Computed values

According to r²SCAN, hexagonal intermetallic Zr₂MoTc₃ (space group P6₃/mmc) has a ΔHf of -0.3 eV/atom.
According to r²SCAN+rVV10 with independent particles and HSE06's gap, orthorhombic rubidium tin oxide (Rb₂SnO₂) (space group P2₁2₁2₁) has a high-frequency dielectric constant ε∞ in the independent-particle approximation of 3.68, an Abbe number of 10.2, a difference in optical absorption threshold between polarizations of 0.24 eV, a maximum theoretical power conversion efficiency (PCE) of a solar absorber layer 500 nm thick of 3.6 % and an absorption coefficient at 589 nm of 0.00 per μm.
According to HSE06, monoclinic LiAgAs₂Te₄ (space group C2/m) has a computed energy gap of 0.8 eV.
At the r²SCAN level, trigonal magnesium zinc arsenide (Mg₂ZnAs₂) (space group P3m1) shows a net magnetization of 0.0 μB per atom.
According to r²SCAN+D4, orthorhombic Si₂(CN₂)N₂ (space group Aea2) has a m*_DOS,e of 2.04 mₑ, a minimum energy separation to the next conduction band for states near the CBM of 0.24 eV, a smallest principal value of the conduction-band effective mass tensor of 0.64 mₑ, an electron effective mass in the heaviest direction of 7.38 mₑ, an energy separation to the next conduction band at the CBM of 0.65 eV and a hole DOS mass of 6.44 mₑ.
At the r²SCAN level, cubic rhodium iridium copper germanide (RhIrCuGe) (space group F4̄3m) shows a crystallographic density Dx of 13.58 g/cm^3, a formation energy ΔEcp relative to the most competing phases of 32 meV per atom, an atomization energy per atom of 5.33 eV/atom and a DOS at EF of 0.31 per eV per atom.
At the r²SCAN level, tetragonal calcium iridium hydride (Ca₂IrH₅) (space group I4mm) shows a computed Kane energy at the minimum direct band gap of 0.77 eV and a computed optical absorption edge minus bandgap of 0.02 eV.
According to r²SCAN, tetragonal tantalum niobium telluride (TaNb₄Te₄) (space group I4/m) (spin-paired calculation) has a computed energy gap of 0.0 eV.
At the r²SCAN+rVV10 level, trigonal Ca₂Ga₂O₂Se₃ (space group P3̄m1) shows a volume of 21 Å³/atom.
At the PBEsol level, tetragonal intermetallic CaTl₂Pb (space group P4/mmm) shows a volume of 28 Å³/atom.
According to r²SCAN, rhombohedral Ta₂CSe₂ (space group R3̄m) has an RMS Fermi velocity vF,rms of 4.57 10⁵ m/s and a mean in-plane plasma energy ħω_p from r²SCAN of 2.29 eV.
At the phonons alone in r²SCAN, at 300 K level, tetragonal intermetallic NiPtCuGa (space group P4/nmm) shows a r2SCAN electron mean free path at 300 K of 23.1 nm.
At the r²SCAN+rVV10 level, La3Ge2Cl3 (space group C2/m) shows a net magnetization of 0.0 μB per atom.
At the r²SCAN+rVV10 with independent particles and HSE06's gap, at 589 nm level, tetragonal SeBr₂Cl₂ (space group I4̄2m) shows an optical birefringence at λ = 589 nm (provided ħω is below the direct bandgap) of 0.253 and a real part of the refractive index at 589 nm (provided the direct gap exceeds the photon energy) of 2.55.
According to r²SCAN, tetragonal intermetallic BaMgSn (space group P4/nmm) (remark: only rough, in a semimetal) has a second-largest principal plasma energy ħω_p as a fraction of the largest of 1.
According to r²SCAN, monoclinic ZrO(OH)₂·6H₂O (space group P2/m) has a high-frequency dielectric constant ε∞ of 2.49.